KFe2(PO4)2 (space group R-3) was studied in r²SCAN, where its density equals 3.32 g/cm³, its energy above competing phases equals 31 meV/atom and its cohesive energy equals 5.21 eV/atom.

Within r²SCAN, LaTh2O4N (space group R3m) is found to have a density of 8.96 g/cm³, an energy above competing phases of 13 meV/atom and a cohesive energy of 7.49 eV/atom.

Hf2FeCoSb2 (space group I-42d, no. 122) was studied in PBE, where its density equals 10.46 g/cm³, its energy above competing phases equals -115 meV/atom, its cohesive energy equals 5.21 eV/atom and its states at Fermi level equals 0.55 per eV per atom.

aluminium orthophosphate (space group P6cc, no. 184) was studied in r²SCAN+rVV10, where its density equals 1.68 g/cm³, its energy above competing phases equals 45 meV/atom and its cohesive energy equals 5.96 eV/atom. Experimentally, AlPO4 (berlinite, P3121) has a density of 2.62 g/cm³ (298 K).

Within r²SCAN+U, LuCoGaO4 (space group R3m, no. 160) is found to have a density of 7.27 g/cm³ and an energy above competing phases of 23 meV/atom.

Mn(OH)3·H2O (space group Pc, no. 7) was studied in r²SCAN+rVV10, where its density equals 2.94 g/cm³, its energy above competing phases equals 43 meV/atom and its cohesive energy equals 3.95 eV/atom.

LaMgPt (space group P-62m, no. 189) was studied in r²SCAN, where its density equals 8.43 g/cm³, its energy above competing phases equals -33 meV/atom, its cohesive energy equals 4.73 eV/atom and its states at Fermi level equals 0.79 per eV per atom.

chromium(III) nitride (space group P-6m2, no. 187) was studied in r²SCAN, where its density equals 6.46 g/cm³, its cohesive energy equals 4.67 eV/atom and its states at Fermi level equals 0.366 per eV per atom. In the lab, CrN (NaCl type, Fm-3m) shows a cohesive energy of 5.14 eV per atom. In the lab, CrN (cubic, Fm-3m) shows a density of 6.14 g/cm³ (theoretical).